Computed values

hexagonal TiHg2 (space group P6_3/mmc, no. 194), without spin polarization; DFT-r2SCAN; volume 20.1 Å³/atom